Relaxed structures from a DFT study of these cases:
- a 2-atom Mg cluster on bare GaAs(110)
- a single Mg adatom on bare GaAs(110)
- a 3-atom Mg cluster on bare GaAs(110)
- a 4-atom Mg cluster on bare GaAs(110)
- a 5-atom Mg cluster on bare GaAs(110)
- a 6-atom Mg cluster on bare GaAs(110)

They can include metastable forms and reference structures, such as a clean host or a free molecule. Learned potentials proposed many of the starting structures, and made any amorphous part.

A slab (As30Ga30Mg6), relaxed in PBEsol with the first 24 atoms held:
66
Lattice="11.9803 0 0 0 11.2952 0 0 0 27" pbc="T T F"
As 1.997 1.584 2
As 5.99 1.584 2
As 9.984 1.584 2
As 1.997 7.231 2
As 5.99 7.231 2
As 9.984 7.231 2
Ga 0 0.396 2.671
Ga 3.993 0.396 2.671
Ga 7.987 0.396 2.671
Ga 0 6.044 2.671
Ga 3.993 6.044 2.671
Ga 7.987 6.044 2.671
Ga 1.997 2.787 4.159
Ga 5.99 2.787 4.159
Ga 9.984 2.787 4.159
As 0 4.21 4.238
As 3.993 4.21 4.238
As 7.987 4.21 4.238
Ga 1.997 8.434 4.159
Ga 5.99 8.434 4.159
Ga 9.984 8.434 4.159
As 0 9.858 4.238
As 3.993 9.858 4.238
As 7.987 9.858 4.238
Ga 3.994 0.011 6.224
As 1.993 1.424 6.197
As 5.998 1.422 6.226
As 9.998 1.427 6.244
Ga 4.001 5.659 6.232
As 1.977 7.037 6.192
As 6.007 7.076 6.228
As 9.969 7.086 6.238
Ga 8.006 0.003 6.255
Ga 7.997 5.614 6.271
Ga 11.946 5.627 6.254
Ga 0.001 11.271 6.269
Ga 2.01 2.956 8.099
Ga 6.003 8.498 8.23
As 3.927 9.859 8.191
Ga 5.874 2.787 8.262
As 7.987 4.095 8.262
As 11.951 4.306 8.307
As 4.005 4.365 8.275
Ga 1.965 8.336 8.25
Ga 10.026 8.479 8.269
As 0.053 9.897 8.296
As 8.001 9.97 8.331
Ga 10.069 2.689 8.36
Ga 8.065 5.962 9.762
Ga 3.833 0.043 10.161
As 1.953 1.641 10.184
As 5.837 1.526 10.387
As 2.045 7.096 10.385
As 10.091 7.103 10.381
As 6.008 7.162 10.388
Ga 7.845 0.063 10.534
As 10.02 1.364 10.496
Ga 0.035 11.127 10.502
Ga 0.132 5.533 10.564
Ga 3.971 5.544 10.563
Mg 8.271 8.744 11.062
Mg 11.875 3.034 11.347
Mg 5.472 9.685 11.356
Mg 3.912 3.056 11.467
Mg 1.93 9.439 11.456
Mg 2.243 0.777 13.003

A slab (As30Ga30Mg6), relaxed in rev-vdW-DF2 with the first 24 atoms held:
66
Lattice="11.9803 0 0 0 11.2952 0 0 0 27" pbc="T T F"
As 1.997 1.584 2
As 5.99 1.584 2
As 9.984 1.584 2
As 1.997 7.231 2
As 5.99 7.231 2
As 9.984 7.231 2
Ga 0 0.396 2.671
Ga 3.993 0.396 2.671
Ga 7.987 0.396 2.671
Ga 0 6.044 2.671
Ga 3.993 6.044 2.671
Ga 7.987 6.044 2.671
Ga 1.997 2.787 4.159
Ga 5.99 2.787 4.159
Ga 9.984 2.787 4.159
As 0 4.21 4.238
As 3.993 4.21 4.238
As 7.987 4.21 4.238
Ga 1.997 8.434 4.159
Ga 5.99 8.434 4.159
Ga 9.984 8.434 4.159
As 0 9.858 4.238
As 3.993 9.858 4.238
As 7.987 9.858 4.238
As 1.991 1.432 6.236
As 1.976 7.04 6.228
As 5.998 1.424 6.261
As 9.997 1.43 6.281
Ga 4.001 5.642 6.277
Ga 7.997 5.605 6.308
Ga 11.944 5.608 6.3
As 6.005 7.082 6.266
As 9.971 7.093 6.275
Ga 0.001 11.258 6.308
Ga 3.993 11.293 6.264
Ga 8.006 11.279 6.303
Ga 2.01 2.942 8.185
Ga 5.866 2.778 8.332
As 7.99 4.089 8.325
Ga 1.961 8.331 8.32
Ga 6.005 8.495 8.306
Ga 10.025 8.482 8.342
As 3.922 9.865 8.27
Ga 10.079 2.676 8.435
As 11.953 4.317 8.4
As 4.003 4.376 8.365
As 0.057 9.914 8.381
As 8.001 9.98 8.427
Ga 8.081 5.93 9.89
Ga 3.827 0.026 10.286
As 1.953 1.67 10.338
As 5.838 1.536 10.498
As 2.052 7.107 10.494
As 10.104 7.117 10.497
As 6.014 7.162 10.498
As 10.015 1.371 10.613
Ga 7.841 0.049 10.685
Ga 0.143 5.523 10.707
Ga 3.978 5.532 10.706
Ga 0.028 11.096 10.651
Mg 8.267 8.733 11.213
Mg 11.852 3.033 11.514
Mg 5.458 9.664 11.505
Mg 3.931 3.052 11.622
Mg 1.936 9.434 11.621
Mg 2.252 0.775 13.199

A slab (As30Ga30Mg6), relaxed in PBEsol with the first 24 atoms held:
66
Lattice="11.9803 0 0 0 11.2952 0 0 0 27" pbc="T T F"
As 1.997 1.584 2
As 5.99 1.584 2
As 9.984 1.584 2
As 1.997 7.231 2
As 5.99 7.231 2
As 9.984 7.231 2
Ga 0 0.396 2.671
Ga 3.993 0.396 2.671
Ga 7.987 0.396 2.671
Ga 0 6.044 2.671
Ga 3.993 6.044 2.671
Ga 7.987 6.044 2.671
Ga 1.997 2.787 4.159
Ga 5.99 2.787 4.159
Ga 9.984 2.787 4.159
As 0 4.21 4.238
As 3.993 4.21 4.238
As 7.987 4.21 4.238
Ga 1.997 8.434 4.159
Ga 5.99 8.434 4.159
Ga 9.984 8.434 4.159
As 0 9.858 4.238
As 3.993 9.858 4.238
As 7.987 9.858 4.238
Ga 4.04 0.015 6.214
Ga 11.954 0.01 6.227
As 2.005 1.384 6.193
As 9.953 1.429 6.226
Ga 11.977 5.662 6.224
As 2.004 7.072 6.213
As 5.994 7.069 6.226
As 9.979 7.092 6.24
As 6.022 1.456 6.26
Ga 3.999 5.631 6.259
Ga 7.99 5.644 6.254
Ga 7.975 11.254 6.277
Ga 2.006 2.785 8.185
As 0.033 4.244 8.197
Ga 1.96 8.482 8.222
As 3.993 9.915 8.228
Ga 5.929 2.793 8.348
Ga 10.038 2.809 8.258
As 7.986 4.225 8.286
As 3.967 4.254 8.27
Ga 5.946 8.39 8.295
Ga 10.066 8.453 8.296
As 7.987 9.831 8.327
As 0.016 9.985 8.277
Ga 7.861 0.434 9.858
Ga 8.011 6.047 9.899
Ga 4.067 0.105 10.261
As 1.98 1.526 10.35
Ga 0.031 5.483 10.34
As 1.971 7.147 10.308
As 9.988 1.516 10.371
As 10.11 7.128 10.431
Ga 11.969 0.02 10.454
Ga 3.976 5.431 10.479
As 5.891 7.063 10.46
As 5.936 1.664 10.554
Mg 3.976 8.779 10.958
Mg 0.081 8.791 11.18
Mg 2.123 3.881 11.572
Mg 11.187 3.326 11.891
Mg 2.378 10.846 12.448
Mg 0.759 1.54 13.562

A slab (As30Ga30Mg6), relaxed in rev-vdW-DF2 with the first 24 atoms held:
66
Lattice="11.9803 0 0 0 11.2952 0 0 0 27" pbc="T T F"
As 1.997 1.584 2
As 5.99 1.584 2
As 9.984 1.584 2
As 1.997 7.231 2
As 5.99 7.231 2
As 9.984 7.231 2
Ga 0 0.396 2.671
Ga 3.993 0.396 2.671
Ga 7.987 0.396 2.671
Ga 0 6.044 2.671
Ga 3.993 6.044 2.671
Ga 7.987 6.044 2.671
Ga 1.997 2.787 4.159
Ga 5.99 2.787 4.159
Ga 9.984 2.787 4.159
As 0 4.21 4.238
As 3.993 4.21 4.238
As 7.987 4.21 4.238
Ga 1.997 8.434 4.159
Ga 5.99 8.434 4.159
Ga 9.984 8.434 4.159
As 0 9.858 4.238
As 3.993 9.858 4.238
As 7.987 9.858 4.238
As 2.006 1.387 6.228
As 2.005 7.079 6.25
As 9.957 1.433 6.263
As 6.015 1.456 6.297
Ga 3.998 5.615 6.304
Ga 7.986 5.635 6.291
Ga 11.978 5.651 6.265
As 5.989 7.078 6.267
As 9.978 7.096 6.275
Ga 7.975 11.245 6.317
Ga 4.037 11.286 6.266
Ga 11.957 11.287 6.269
Ga 2.006 2.767 8.258
Ga 10.049 2.8 8.328
As 7.986 4.221 8.349
As 0.041 4.256 8.275
Ga 1.958 8.467 8.302
As 3.986 9.922 8.328
As 0.014 9.986 8.349
Ga 5.925 2.775 8.424
As 3.966 4.258 8.355
Ga 5.938 8.385 8.373
Ga 10.068 8.438 8.369
As 7.987 9.837 8.403
Ga 7.877 0.414 10.008
Ga 8.009 6.009 10.027
Ga 4.067 0.099 10.409
As 1.97 7.162 10.429
As 1.973 1.528 10.468
As 10.009 1.542 10.49
Ga 0.023 5.454 10.47
As 10.105 7.13 10.547
Ga 3.993 5.405 10.62
As 5.895 7.076 10.579
Ga 11.965 11.284 10.574
As 5.946 1.681 10.68
Mg 3.976 8.78 11.145
Mg 0.069 8.774 11.362
Mg 2.123 3.868 11.712
Mg 11.166 3.327 12.105
Mg 2.377 10.877 12.651
Mg 0.779 1.596 13.843
